{"formula": "trigonal CaF6VZn", "sg": "P312, trigonal", "xc": "DFT (r2SCAN)", "volume [Å³ per atom]": 13.2}